Simulation summary

rhombohedral aluminum trifluoride, fluorine-site carbon
functional: DD-RSH-CAM
distance from the C atom to its nearest neighbour, F (charge +5): 1.27 Å
displacement of the C atom from the lattice site (charge +5): 1.20 Å